Calculated properties

Calculations on C_i near the Al2O3/4H-SiC(0001) interface (1.0 Å into the amorphous Al2O3 from interface 1, the Si face, (0001), of 4H-SiC against Al2O3, bonded to 1 O + 1 Si at charge +2, bonded to 1 Al + 1 H + 1 O + 1 Si at charge -2) with r2SCAN (remark: one site in one model; includes a wider rearrangement of the stack; the defect moves or rebonds away from this site; the same calculation in HSE06 missed its lab check) yield a 0/-1 trap level above the valence band edge of 4H-SiC of 1.73 eV.

Calculations on Mg on Ga's site next to N on P's site in zinc-blende GaP in F-43m (charge -1, C3v symmetry, local vibrational mode: the 3rd highest of 3, in a phonon gap) with r2SCAN (remark: its lab check passed, but had no case like this) yield a harmonic wavenumber shift Δν̃ of the ²⁶Mg-labelled defect relative to the ²⁴Mg defect of -3.0 cm-1.

Calculations on the band of the symmetric Si-C stretch of CH3 bonded to Si (mixed with the Si-N stretch of N bonded to two C and Si; one mode per cell) at the reacting site after the step O-H* + SiMe2(NMe2)2 → O-SiMe2(NMe2)* + HNMe2 on α-cristobalite SiO2(101) with 4.9 single silanols per nm² (1.6 nm² cell) with PBEsol (remark: not checked against measurements; the product may have lower forms; less sure, as it couples to atoms that were held; rough, from few k-points) yield an IR band intensity per simulation cell (sum over both field directions parallel to the surface) of 36 km/mol.

Calculations on the band of the S-H stretch of weakly hydrogen-bonded SH bonded to three Zn (2 modes per cell) on mixed adlayer of H2S, SH and H on sphalerite-structure ZnS(110), formed by adsorbing one molecule per top-layer Zn and dissociating a third of the molecules (cell area 1.2 nm²) with r2SCAN+rVV10 (remark: rough for a hydrogen-bonded group) yield an anharmonic frequency (Morse estimate) of 2444 cm-1.

Calculations on hydroxylated α-Al2O3(1-102), with 4.1 terminal OH and 4.1 bridging OH per nm², after replacing 5.8 OH per nm² by Cl (1.22 nm² cell) with r2SCAN+rVV10 (remark: a rebuilt layer, which a real surface needn't reach; the starting surface has a lower form) yield a mean net atomic charge (Bader) of added Cl with 2 Al neighbours of -0.83 e and a d(Cl-Al), mean for added Cl bonded to 2 Al of 2.364 Å.

With harmonic transition-state theory on optB88-vdW//rev-vdW-DF2, we obtain for the reaction Rh(cod)(Cp)* + O* → Rh(cyclo[CCH2CH2CHCHCH2CH2CH])(Cp)* + OH* on Rh(211) precovered with 7.9 O per nm² (1.78 nm² cell, cod: 1,5-cyclooctadiene) (remark: the same calculation in rev-vdW-DF2 missed its lab check on clean surfaces' barriers; the surface itself rearranges; the layer rearranges into a higher form than its reference, and a lower one may exist; an adsorbate's ring lies on the surface, and has nearly left its metal; the barrier may be too high, as the path starts above the reactants' lowest state; may be too fast, as any rise to the separated fragments isn't counted) a log10 of the forward reaction rate per site in s⁻¹ at unit coverages and 200 °C of 1.6, a log10 of the forward reaction rate per site in s⁻¹ at unit coverages and 300 °C of 3.7 and a log10 of the forward reaction rate per site in s⁻¹ at unit coverages and 400 °C of 5.2.

Calculations on Au on a lattice site (Au_Ge) in Ge (germanium) (at the measured lattice, charge -2, spin 1/2, about Cs symmetry, nucleus: Ge with 4 Ge at 2.45 to 2.46 Å, 6.03 Å from the atom with the most spin, mean of 2 alike) with HSE06 (remark: sensitive to the k-mesh; the isotropic part lacks core polarization) yield an isotropic ⁷³Ge hyperfine constant of -16.4 MHz and a uniaxial part (A∥ − A_iso)/2 of the Ge-73 hyperfine tensor of -1.96 MHz.

Calculations on thermal ALD of CuAl on Al/Cu-terminated η2-CuAl(001) (axes b < c < a) from Cu(hfac)2, then Al(CH3)2Cl, then H2 (doses: 10 Pa for 2 s then 100 Pa for 10 s then 100 Pa for 10 s, with 5 s purges, hfac: hexafluoroacetylacetonate) with a mean-field microkinetic model on rev-vdW-DF2 (worse than guessing on published processes) (remark: this model missed its lab check; the precursor already loosens a ligand as it lands; the model has no sink for the precursor's carbon, so any that stays limits growth; saturation is unsure, as dense layers rebuild the surface; no growth of CuAl, with solid C favoured; that may be false, as this functional puts deposition too far uphill; not yet steady) yield a net Al growth per cycle at 300 °C of 0.034 atoms/nm² and a net Cu growth per cycle at 300 °C of 0.015 atoms/nm².

Calculations on gaseous SiFCl2 (name: dichlorofluorosilyl radical) with G0W0@ωB97X-D3(BJ)//ωB97X-D3(BJ) (remark: not checked against measurements) yield an E_B of occupied level 13 (numbered from the HOMO, degenerate levels grouped) of 25.8 eV, an E_B of occupied level 14 (numbered from the HOMO, degenerate levels grouped) of 26.5 eV and an E_B of occupied level 15 (numbered from the HOMO, degenerate levels grouped) of 37.8 eV.

Calculations on Rh solute in MoP (molybdenum phosphide) in P-6m2 (rich limits from the elemental reference phases or the onset of spontaneous vacancy formation, neglecting secondary compound phases) with PBEsol on r2SCAN geometries (remark: the same calculation in r2SCAN missed its lab check) yield an activation energy for Mo-vacancy-mediated diffusion at equilibrium under Mo-rich conditions, referenced to the most stable site of 6.14 eV and an equilibrium activation energy for diffusion by the Mo vacancy mechanism, relative to its most stable site (P-rich limit) of 4.62 eV.

Calculations on Cl on O's site in amorphous In-Ga-Zn oxide (In:Ga:Zn = 1:2:1) (at an O site originally bonded to Zn at 1.99 Å, In at 2.16 Å, Ga at 2.18 Å, In at 2.23 Å) with HISS (remark: a learned potential made the glass; not checked against measurements; one site in one model; may include the glass's own relaxation) yield a Fermi level, counted upwards from the conduction band minimum, at which the ion takes two electrons and parts into a neutral O vacancy and a distant ion (charge +1) of -0.43 eV.

With r2SCAN + T-matrix and Boltzmann transport, we obtain for interstitial B in diamond cubic Si in Fd-3m (charge -1, no free-carrier scattering, 1e20 defects/cm³) (remark: this method missed its lab check on dopants that give free carriers; rough, as its electronic state depends on the k-points) a LTC at 300 K with the defect modelled as massless and altering only the interatomic force constants of 74.0 W/m·K.

Calculations on an ordered monolayer of the amine C6H7N (R-NH2 → RNH2*, R = phenyl) on bare β-Ga2O3(010) (1.46 molecules per nm², 1 per cell) with rev-vdW-DF2 (remark: not checked against measurements; the uncoated surface has a lower, rebuilt form) yield a SAM formation energy per molecule vs the unfunctionalized surface and gas-phase precursor (negative if exothermic) of -1.91 eV and a monolayer formation energy per unit area from the uncoated surface and the gas (negative if favourable) of -2.8 eV/nm².

With optB86b-vdW, we obtain for a bilayer of H-MoSeTe (Te-Mo-Se from the bottom) on H-MoSeTe (Se-Mo-Te from the bottom) sliding from AbA BcB to AbA CaC stacking (anion positions in capital letters, lowest atomic plane first) (remark: not checked against measurements) an a (fixed at the monolayer value) of 3.405 Å, a change in electrostatic potential difference across the slab (vacuum above minus vacuum below) of 63.0 mV, a reversible 2D polarisation P_⊥ (half the absolute change in perpendicular dipole moment per unit area) of 0.279 pC/m, a 2D elastic coefficient C11 for an individual layer of 102.0 N/m and a 2D elastic coefficient C12 for an individual layer of 21.4 N/m.

With r2SCAN+rVV10, we obtain for a Ta-for-Bi substitution (Ta_Bi) in alpha-bismuth selenide a minimum Ta–Se interatomic distance in charge state +2 of 2.54 Å and a Ta dopant offset from the lattice site at q = +2 of 0.12 Å.

Calculations on the reaction SiH2Cl2(g) + H* → SiH2Cl* + HCl(g) (exchange with a surface group; the molecule's Cl atom bonds to the surface group's H atom, and the rest of the molecule stays on the surface) at a surface N atom on GaN(000-1):H (3/4 ML H, 1.05 nm² supercell) with r2SCAN+rVV10 yield a ΔZPE_ads before reaction of 0.05 eV and a ZPE(separated products) − ZPE(separated reactants) of -0.13 eV.

With PBE0-D3(BJ)//ωB97X-D3(BJ), we obtain for the reaction of WO2Cl2 with HBr to form WO2BrCl and HCl in the gas phase (remark: the same calculation in ωB97M-V missed its lab check on activation energies) an activation enthalpy ΔH‡ at 298 K for the singlet pathway from isolated reactants of 39.5 kJ/mol.

Calculations on a Ga atom (bonded to 4 O; 2.70 Å from the defect) at an O vacancy (charge +2; the missing O was bonded to 1 Ga and 2 Zn; nearest metals Zn at 2.0 Å, Zn at 2.7 Å, Ga at 2.7 Å, Zn at 2.8 Å and Zn at 3.0 Å) in Ga-Zn-O in the amorphous phase (Ga:Zn at. ratio 1:5) with HSE06 on r2SCAN geometries (remark: such values missed their lab check; a learned potential made the glass; includes a lasting rearrangement of the glass) yield a C_Q (e²qQ/h) of ⁷¹Ga of 27.2 MHz.

With r2SCAN+rVV10, we obtain for the etch reaction ZnF2(s) + Hdmae(g) → ZnF(dmae)(g) + HF(g) (dmae = 2-dimethylaminoethoxide) of ZnF2 (bulk) in P42/mnm an energy of the overall reaction per atom removed of 2.50 eV.

With LC-ωPBE-D3(BJ)/SMD//B3LYP-D4, we obtain for the aqueous cleavage of the Si-O bond of Si(OH)-O at a corner of the cube Si8O12, whose other corners bear H (a cluster model of SiO2) by acid hydrolysis with H3O⁺ (3 extra explicit H2O, [etchant] = 1 M, associative pathway) (remark: this method missed its lab check; the change with temperature is unreliable; probably too high, as the hydronium must stay beside the bond) a log10 of the reaction rate per bond in 1/s from the Eyring equation at 80 °C with 1 M etchant of -3.2 and a log10 of the reaction rate per bond in 1/s from the Eyring equation at 160 °C with 1 M etchant of -1.9.

Calculations on an Au-for-Mo substitution (Au_Mo) in Mo2C (dimolybdenum carbide) in Pbcn (rich limits from the elemental reference phases or the onset of spontaneous vacancy formation, neglecting secondary compound phases) with PBEsol on r2SCAN geometries (remark: not checked against measurements) yield a dissolution energy of Au from bulk Au (Mo-rich) of 2.93 eV and a dissolution energy of Au from bulk Au (C-rich) of 2.63 eV.

With harmonic transition-state theory on optB88-vdW//rev-vdW-DF2, we obtain for the decomposition of Co(CO)3(NO)* to Co(CO)3* + NO* on CH3-covered Al/Co-terminated CoAl(110) at 4.4 CH3/nm² (surface cell area 0.91 nm²) (remark: the same calculation in rev-vdW-DF2 missed its lab check on clean surfaces' barriers; the barrier may be too high, as the path starts above the reactants' lowest state; the saddle has no imaginary mode on a rigid slab; the layer rearranges into a higher form than its reference, and a lower one may exist; may be too fast, as any rise to the separated fragments isn't counted) a common logarithm of the reaction probability per surface collision from the gas phase at 300 °C, layer blocking not included of 0.0.

With HSE06 on r2SCAN geometries, we obtain for an O atom (bonded to 2 In and 2 Ga; 3.26 Å from the defect) at an O vacancy holding one H (charge +1; as H on metal; the missing O was bonded to 1 In and 2 Ga; nearest metals Ga at 1.7 Å, In at 2.2 Å, Ga at 2.4 Å, In at 3.2 Å and Ga at 3.6 Å) in In-Ga-O in the amorphous phase (In:Ga at. ratio 1:2) (remark: such values missed their lab check; a learned potential made the glass) a C_Q(¹⁷O) of 3.25 MHz.

Calculations on the oxygen recoil atom in InGaZnO4 (IGZO) (layered, Ga/Zn-ordered structure, axes b < a < c, bonded to 2 Ga and 2 Zn, 182-atom cell at 0 K, kicked about 3° off the line of one of its bonds, towards that neighbour, 3° from pointing at a bonded neighbour, 82° from the c axis, on a line that passes 0.1 Å from the Ga atom 1.9 Å ahead, one trajectory after a recoil of 35.7 eV) with r2SCAN molecular dynamics (remark: may be off, as a trajectory didn't conserve energy well) yield a time of maximum potential energy of 5.0 fs, a distance between the recoiling atom and its original site at the time of maximum PE of 0.85 Å, a Ga–Ga distance of closest approach in the simulation cell of 2.92 Å, a Ga–In distance of closest approach in the simulation cell of 2.23 Å, a Ga–O distance of closest approach in the simulation cell of 1.07 Å and a Ga–Zn distance of closest approach in the simulation cell of 2.00 Å.